{"compound": "gaseous W(NtBu)⁺", "system": "quartet, cation of: (tert-butylimido)tungsten", "method": "ωB97X-D3(BJ)", "W–N interatomic distance [Å]": 1.675}
{"compound": "protolytic cleavage of a ligand from WCl5 by HN(CH3)2 yielding W(N(CH3)2)Cl4 and HCl in the gas phase", "method": "ωB97X-D3(BJ)", "length of the newly formed W–N bond in the first product [Å]": 1.86, "W–N Mayer bond order in the first product (new bond)": 1.46, "charge on W in the first product from Hirshfeld population analysis [e]": 0.56, "r_H–Cl (new bond in product 2) [Å]": 1.28, "Mayer bond order (MBO) of the newly formed H–Cl bond in the second product": 0.99}
{"compound": "gaseous W(NtBu)2Me2", "method": "PBE0-D3(BJ)", "distance from the central W to the ligand N atom [Å]": 1.744, "distance from the central W to the ligand C atom [Å]": 2.121, "q_IAO of the central W [e]": 1.44, "atoms-in-molecules (AIM) charge of the central W atom [e]": 2.34}